| formula | symmetry | case | method | result | experimental value |
|---|---|---|---|---|---|
| Mg2Sn2As3P | C2 | - | r2SCAN+rVV10 | volume per atom 26.7 A^3/atom | - |
| Zn2(NH2)F3 | Pmn21 | - | DFT (r2SCAN) | stabilisation energy of the self-trapped hole relative to the delocalised hole 1.04 eV; ε_STH − ε_VBM 2.33 eV | - |
| Ti13Mo6N21 | P-31m | - | DFT (r2SCAN) | magnetic moment 0.00 Bohr magnetons per atom | - |
| CsHf2ZrTiN5 | R3m | - | r2SCAN+rVV10 | G-modulus 104 GPa; Young's modulus E 261 GPa | - |
| ZnRh2Se4 | Fd-3m | - | the study of doping limits (r2SCAN, against HSE06's band edges) | p-type Fermi level limit above E_v 0.10 eV; n-type doping limit below the conduction band minimum 0.16 eV | - |
| (20-1)-oriented B-type Y2O3 surface | - | - | DFT (r2SCAN) | specific surface energy 0.91 J/m² | Y2O3 (monoclinic, C2/m): mean surface energy 2.78 J/m² (surface enthalpy) |
| VSbO5 | P41212 | - | r2SCAN+rVV10 | magnetic moment 0.00 Bohr magnetons per atom | - |
| Co2Zn | P21/m | - | DFT (r2SCAN) | volumetric mass density 8.75 g/cm³; atomisation energy per atom 3.60 eV per atom; total DOS at the Fermi energy 0.647 per eV per atom | - |
| HfV4O6 | Pnma | - | r2SCAN+U | magnetic moment 0.00 Bohr magnetons per atom | - |
| AgMgBeAlSe4 | I-4 | - | r2SCAN+rVV10 | volumetric mass density 4.44 g/cm³; energy relative to the most stable decomposition products 27 meV/atom; atomisation energy per atom 3.86 eV per atom | - |
| LiZnBeAlS4 | Pc | - | DFT (r2SCAN) | electron density-of-states effective mass 0.33 mₑ; density of states effective mass of holes m_dh 1.51 mₑ; minimum interband spacing to the next-higher band over near-edge electron states 0.40 eV; electron effective mass in the lightest direction 0.22 mₑ; electron effective mass in the heaviest direction 0.46 mₑ; energy separation between the CBM and the opposite-spin conduction band edge 0.00 eV | - |
| Sc4TeS5 | C2 | - | G0W0 with spin-orbit coupling | computed E_g 2.21 eV | - |
| Ra2InSb2F | P42/mcm | - | r2SCAN+rVV10 | E_f -1.69 eV per atom | - |
| Ta7MoN8 | Imm2 | - | DFT (r2SCAN) | computed E_g 0.00 eV | - |
| B8O | R3m | - | DFT (r2SCAN) | E_f -0.56 eV per atom | - |
| L10 CoPt | P4/mmm | elements: metals | DFT (r2SCAN) | minimum anti-site pair energy 0.51 eV | - |